First-principles data

ZnAu2O4 [I41/a], holes by HSE06 with spin–orbit coupling → maximum S²σ/τ at room temperature 60 ×10¹⁰ W/(m K² s), maximum S²σ/τ at 600 K 100 ×10¹⁰ W/(m K² s), maximum S²σ/τ at 900 K 120 ×10¹⁰ W/(m K² s)
monoclinic BiLuO4 [#15] by r²SCAN → formation energy per atom -2.18 eV atom⁻¹